RPBE run on N solute at the fcc Ir Σ5 (001) twist grain boundary, one solute atom per 0.74 nm² (remark: the same calculation in r2SCAN missed its lab check) finished: solute trapping energy at the most stable trap site relative to an interstitial site in bulk Ir, negative if trapped = -0.83 eV
PBE0-D3(BJ)//ωB97X-D3(BJ) run on gaseous CBr2I2, name: dibromodiiodomethane finished: vertical IE = 8.99 eV
harmonic transition-state theory on optB88-vdW//rev-vdW-DF2 run on reaction Co(tmeda)Cl* → CoCl* + tmeda* on Co/Si-terminated CoSi(100), tmeda: tetramethylethylenediamine (remark: the same calculation in rev-vdW-DF2 missed its lab check on barriers; the barrier may be far too high, as the path may not begin at the reactant's lowest pose; DFT didn't follow the whole path) finished: log10 of the forward rate coefficient in s⁻¹ at 200 °C = 5.5, log10 of the forward rate coefficient in s⁻¹ at 300 °C = 6.9, log10 of the forward rate coefficient in s⁻¹ at 400 °C = 8.0, log10 k_b (s⁻¹ per site, unit coverages) at 300 °C = 7.0
DD-r2SCAN run on monoclinic Ga2O3, tellurium-on-oxygen substitution, on the O site with 3 Ga neighbours at a mean 1.91 Å, net spin 0 μB at charge +4 and 1 μB at charge +3 (remark: the same atoms are lower as another defect; a lower electronic state was found; one charge is never the lowest (negative U); one vibration describes it poorly; an unsure charge correction; from an extrapolated curve; such barriers missed their lab check, and real ones can be far lower) finished: classical electron capture barrier at charge +4 from the configuration coordinate diagram = 0.15 eV, Marcus-theory energy barrier to electron capture, initial charge +4 = 0.07 eV
harmonic transition-state theory on optB88-vdW//rev-vdW-DF2 run on the reaction SiH4* → SiH3* + H* on Si-terminated MnP-type RhSi(011) (axes b < a < c) (remark: the same calculation in rev-vdW-DF2 missed its lab check on barriers) finished: log10 of the forward rate coefficient in s⁻¹ at 200 °C = 12.5, log10 of the forward rate coefficient in s⁻¹ at 300 °C = 12.6, log10 of the forward rate coefficient in s⁻¹ at 400 °C = 12.7, log10 k_b (s⁻¹ per site, unit coverages) at 300 °C = 4.9, log10 of the reaction probability per gas-surface collision at 300 °C = -0.1
ωB97M-V//ωB97X-D3(BJ) run on the gas-phase ion-pair formation e⁻ + SiEt(NMe2)2 → Si(NMe2)2⁺ + C2H5⁻ + e⁻ (remark: not checked against measurements) finished: 0 K thermochemical limit for the reaction = 9.28 eV
transition-state theory on r2SCAN-D4//PBE0-D3(BJ) run on gas-phase reaction Hf(NMe2)3(NiPr2) → Hf(NHiPr)(NMe2)3 + propene (remark: not checked against measurements) finished: log10 of the high-pressure-limit rate constant in s⁻¹ at 200 °C = -17.3, log10 of the high-pressure-limit rate constant in s⁻¹ at 300 °C = -12.0, log10 of the high-pressure-limit rate constant in s⁻¹ at 400 °C = -8.2
r²SCAN run on V_O defect in the TiN(001)–a-Ta2O5–TiN(001) sandwich, 2.1 Å from the electrode's outer plane at interface 2, at a site bonded to 2 Ta + 1 Ti, 8.6×10¹³ per cm² (remark: one site in one model; not checked against measurements) finished: E^f at E_F of the metal electrode, vs. O2 molecules = 6.23 eV, scavenging energy of this site's O into the electrode onto an inner N site, the displaced N moving towards or into the interface (negative if favorable) = 6.72 eV, oxygen scavenging energy of this site, with the O filling an existing N vacancy of the electrode (negative = favorable) = 1.52 eV, reaction energy for moving this site's oxygen atom to the nearer interface (negative = exothermic) = 3.32 eV
scalar-relativistic r2SCAN run on isolated neutral Kr–Mo atom pair, lowest electronic state found, spin-unrestricted finished: ⟨S²⟩ value at R = 0.7 Å = 2.01, ⟨S²⟩ value at R = 0.8 Å = 2.01, ⟨S²⟩ value at R = 0.9 Å = 2.01, ⟨S²⟩ value at R = 1 Å = 2.04, ⟨S²⟩ value at R = 1.1 Å = 2.01, ⟨S²⟩ value at R = 1.2 Å = 0.00
LAK ΔSCF on r2SCAN geometries run on a-In–Ga–Zn–O with cation ratio In:Ga:Zn = 1:4:1, O atom (neighbours Ga at 1.92 Å (which has 4 O), In at 2.15 Å (5 O), Ga at 2.18 Å (5 O), In at 2.19 Å (5 O); 2.5 Å from the defect) at an O vacancy (charge +2; the missing O was bonded to 1 In and 2 Ga; nearest metals In at 2.2 Å, Ga at 2.7 Å, Ga at 2.8 Å, In at 3.3 Å and Ga at 3.5 Å) (remark: not checked against measurements; a learned potential made the glass; without the cell's charged background, about 0.2 eV higher per unit of positive charge) finished: oxygen 1s core-level binding energy minus its mean value in the film without defects = 0.09 eV
PBEsol run on supported Cu cluster of 4 atoms on α-SiO2(101) (cristobalite) with 4.9 single SiOH/nm², lowest form found, unreacted with the surface (remark: the same calculation in r2SCAN+rVV10 missed its lab check; the flat form isn't level) finished: energy gain per atom on clustering of isolated adatoms (positive if clustering is favorable) = 1.50 eV, E_form per atom (vs. bulk metal) = 1.97 eV, E_bind per atom, free-atom reference (positive = stable) = 2.11 eV, E_2 + E_2 − E_N (adsorbed clusters, N the total number of atoms) = 0.99 eV
r²SCAN run on layered hexagonal phase of Al0.67Sc0.33N with a lutetium cation fraction of 16.7%, constrained to stay flat, stress-free, one quasi-random Al24Sc16Lu8N48 cell (remark: not checked against measurements) finished: energy difference from the wurtzite phase, E − E_wurtzite = 74.4 meV per formula unit